First-principles data

We ran r2SCAN+U with the gap of HSE06, with independent particles on Ca2Mn3O8 (space group C2/m) (gap: HSE06, wavelength: 331, period: 100, width: 30, height: 150) and found that its film refractive index at 331 nm is 2.73 and its film k at 331 nm is 0.08.